Calculated properties

At the DFT-PBE level, Ta3CsSe6 (space group #162) shows a volume per atom of 30.0 Å^3/atom.

According to r2SCAN+rVV10, KCaSb (space group P4/nmm) has a volume per atom of 38.4 Å^3/atom.

At the r2SCAN+rVV10 level, TcReV2 (space group #225) shows a volume per atom of 13.6 Å^3/atom.

According to DFT-PBE, Pt4CsGe4 (space group #87) has a volume per atom of 21.2 Å^3/atom.